Crystal; Case; Functional; Remark; Segregation energy relative to the most stable site in bulk Ru (negative = favourable) [eV]
N diffusion along the (11-22)[1-100] symmetric tilt grain boundary in hcp Ru; -; r²SCAN; this method missed its lab check; -0.66
N diffusion along the coincidence interface of Ru(0001) with N-terminated WC-type TaN(0001); 16:13 heterointerface supercell, azimuthal angle 13.9°, misfit strain of 2.2% and 2.2% accommodated in TaN; r²SCAN; "this method missed its lab check; an idealized interface; some host atoms leave their sites in the lowest form"; -0.78